Computed values

4H-carborundum, P–P complex (P_C–P_Si), 4H, q = 0, Cs symmetry | RPBE at r²SCAN's lattice | average P–C bond length over 3 bonds to the defect P: 1.819 angstrom